Computed values

crystal	symmetry	system	theory	bond distance r_Pt–Al (bond with the largest elongation, ε_tensile = 0%) [Å]	bond distance r_Pt–Al (bond with the largest elongation, ε_tensile = 1%) [Å]	bond distance r_Pt–Al (bond with the largest elongation, ε_tensile = 2.5%) [Å]	bond distance r_Pt–Al (bond with the largest elongation, ε_tensile = 5%) [Å]	bond distance r_Pt–Al (bond with the largest elongation, ε_tensile = 7.5%) [Å]	bond distance r_Pt–Al (bond with the largest elongation, ε_tensile = 10%) [Å]
cubic platinum dialuminide	#225	C1 (fluorite) structure, hydrostatic pressure held at 4 GPa, pulled along [111] with the remaining stresses relaxed to that hydrostatic state, stress and strain zeroed after pressurization	r²SCAN	2.532	2.543	2.561	2.594	2.629	2.665